Simulation summary

(1 0 0)-oriented Ag$_{2}$CuSnTe$_{4}$ surface (space group #121), 6.1 Å thick film / HISS / work function 5.58 eV
RhNi3Al4 (space group P4/mmm), (110) surface, 6.1 Å film / DFT (r2SCAN) (remark: doubtful: the k-mesh, or the interpolation on it, may be too coarse) / work function 4.85 eV
(1 0 1)-oriented Zr$_{4}$IrPt surface (space group #124), 4.2 Å thick film / hybrid DFT (HSE06) / work function 3.51 eV
(10$\bar{1}$0)-oriented La$_{2}$RuIr$_{3}$ surface (space group #194), 9.4 Å thick film / DFT (r2SCAN) / work function 2.70 eV
Ni3GeSi2 (space group P21/m), (001) surface, 7.9 Å film / DFT-PBEsol / work function 4.70 eV
(0 1 0)-oriented Y$_{5}$ZrN$_{6}$ surface (space group #12), 10.2 Å thick film / r²SCAN+SOC / work function 2.75 eV
Hf5Zn (space group P4/mmm), (110) surface, 6.7 Å film / DFT (r2SCAN) / work function 4.14 eV
(10$\bar{1}$1)-oriented Y$_{3}$Pd$_{3}$Ag$_{2}$ surface (space group #193), 6.6 Å thick film / DFT (r2SCAN) / work function 3.27 eV
(1 1 0)-oriented Hf$_{2}$Pt$_{3}$Pd surface (space group #99), 7.2 Å thick film / DFT (r2SCAN) / work function 4.44 eV
LiTl (space group Pm-3m), (110) surface, 7.2 Å film / HISS / work function 3.84 eV
(1 1 0)-oriented YSc$_{4}$ surface (space group #87), 20.7 Å thick film / DFT (r2SCAN) / work function 3.06 eV
(0 0 1)-oriented YAuSi surface (space group #62), 11.6 Å thick film / hybrid DFT (HSE06) / work function 3.06 eV
GeTiTe$_{3}$, neutral antisite Te on the Ti sublattice (Te$_{\mathrm{Ti}}$) in a sheet, 30-atom supercell / DFT (r2SCAN) / work function 4.73 eV
LaYCu2Si2, (11-20) film, about 8 Å thick (on the ordered crystal's own axes), with Au for the outermost Cu / vdW-DF3-opt1 / work function 3.93 eV
AcPtI, neutral Ac vacancy defect (Vac$_{\mathrm{Ac}}$) in a sheet, 24-atom supercell / r²SCAN+rVV10 (remark: doubtful) / work function 4.83 eV
HfZr2Ga2 (space group P4/mbm), (100) surface, 7.2 Å film / v2-sregTM / work function 3.85 eV
PtPdTe$_{3}$Se, neutral Te vacancy defect (Vac$_{\mathrm{Te}}$) (site 1 of 3) in a sheet, 24-atom supercell / BEEF-vdW (remark: doubtful) / work function 5.62 eV
(11$\bar{2}$0)-oriented NiSnBi surface (space group #166), 6.4 Å thick film / hybrid DFT (HSE06) / work function 4.59 eV
(11$\bar{2}$0)-oriented Zr$_{6}$AlN surface (space group #148), 12.6 Å thick film / vdW-DF-C09 / work function 2.89 eV
(0001)-oriented HfPd$_{3}$ surface (space group #166), 18.3 Å thick film / r²SCAN+D3(BJ) (remark: doubtful) / work function 4.84 eV
(0001)-oriented ilmenite cobalt titanium trioxide surface, 13.8 Å thick film / DFT (r2SCAN) / work function 4.58 eV
HfTiGe (space group P-62m), (10-10) surface, 6.1 Å film / hybrid DFT (HSE06) / work function 4.04 eV
Ti$_{3}$GaAl$_{2}$, (100)-oriented slab, approximately 8 Å in thickness, {112}-oriented in the parent tetragonal frame, indium in place of the outermost aluminum / DFT-PBEsol / work function 4.19 eV
(1 0 0)-oriented Ti$_{5}$PtZn$_{2}$ surface (space group #139), 7.6 Å thick film / hybrid DFT (HSE06) / work function 4.04 eV
(10$\bar{1}$0)-oriented MnFeSi surface (space group #189), 16.4 Å thick film / DFT-PBEsol / work function 4.65 eV
(1 0 0)-oriented Pt$_{2}$Al surface (space group #62), 5.4 Å thick film / mBEEF (remark: doubtful: the cells may differ in a second way, such as a distortion that only some of them made, so their differences needn't come from the stated change) / work function 4.85 eV
W2PtPd3 (space group Pmm2), (110) surface, 9.0 Å film / DFT (r2SCAN) / work function 5.13 eV
Mn2FeB2 (space group P4/mbm), (101) surface, 5.1 Å film / BEEF-vdW / work function 4.48 eV
Mn$_{2}$FeCo, (11$\bar{2}$0)-oriented slab, about 7 Å thick, with nickel in place of the outermost manganese / DFT (r2SCAN) (remark: doubtful) / work function 4.13 eV
(1 0 0)-oriented W$_{5}$Mo surface (space group #12), 4.7 Å thick film / DFT-PBEsol (remark: doubtful: this method may have relaxed the cell to another structure than the given one) / work function 4.28 eV
ScCu$_{4}$P$_{2}$, (11$\bar{2}$0)-oriented slab, thickness: approx. 8 Å, indexing: ordered cell, substitution: Co for outermost Cu / HSE12 (remark: doubtful: this k-mesh is coarse for a metal) / work function 3.93 eV
(11$\bar{2}$0)-oriented Hf$_{3}$NbAl$_{2}$ surface (space group #164), 9.5 Å thick film / hybrid DFT (HSE06) / work function 4.42 eV